* SrZn2AlSi [I4mm], neutral Sr vacancy, 25-atom cell: r²SCAN average DOS within approximately ±0.4 eV of the Fermi level 0.277 states/eV per atom
* AlCu3Ti2 [P63/mmc, No. 194], Sn incorporated on the Al sublattice, 1 in 6: GGA-PBEsol average DOS within approximately ±0.4 eV of the Fermi level 0.879 states/eV per atom, spin polarisation near the Fermi level 18.08 %, net spin magnetic moment per cell 15.87 μ_B, max. atomic spin moment ms 1.032 μ_B
* Al3Au2Ba [C2/m, No. 12]: GGA-PBEsol average DOS within approximately ±0.4 eV of the Fermi level 0.430 states/eV per atom
* PbSn2InCo2 [Cmmm, No. 65]: vdW-DF3-opt2 average DOS within approximately ±0.4 eV of the Fermi level 0.764 states/eV per atom
* Au6La5Ca [C2/m, No. 12], neutral interstitial Ca, 24-atom cell: HSE average DOS within approximately ±0.4 eV of the Fermi level 0.627 states/eV per atom
* Sc6Pt4AlGa [C2/m]: GAM average DOS within approximately ±0.4 eV of the Fermi level 0.631 states/eV per atom
* Ag3Cu2NiIr [Cm, No. 8]: r2SCAN+rVV10 average DOS within approximately ±0.4 eV of the Fermi level 0.739 states/eV per atom
* Sn2Ir [Fm-3m, No. 225], Na incorporated on the Ir sublattice, 1 in 8: r2SCAN+SOC average DOS within approximately ±0.4 eV of the Fermi level 0.354 states/eV per atom